Simulation summary

Calculations on a surface O atom (bonded to 2 Ti, and to Hf of the adsorbate; 0.9 Å below the adsorbate-free surface's top heavy atom) beside intact adsorbed HfI4 on OH-terminated anatase TiO₂(001) (4.7 terminal OH nm⁻²) (adsorbate coverage of 0.78 per nm²) with r²SCAN+rVV10 (remark: the real surface's full reconstruction is left out) yield a shortest O-Ti bond distance of 1.93 Å, a max. O-Ti bond distance of 2.10 Å and a length of the O-Hf bond to the adsorbed species of 2.08 Å.